Computed values

| Formula | Space group | Case | Method | Remark | Result |
|---|---|---|---|---|---|
| BaTiNiAs2 | I-4m2 | - | PBEsol | - | mean atomic volume 20.9 Å3/atom |
| In2Al4P5Sb | P3m1 | neutral P-on-In antisite (next to 4 P), 36-atom cell, from the pure elements | HSE06 | doubtful: it includes the strain energy of another functional's geometry | formation energy 2.63 eV |
| monoclinic BaLa2O6Sn (001) surface | P21/c | 13.1 Å slab | r2SCAN | - | conduction band minimum below the vacuum level 0.80 eV |
| cubic CuLaRuY (110) surface | F-43m | 7.3 Å slab | PBEsol | - | E_surf 1.12 J m⁻² |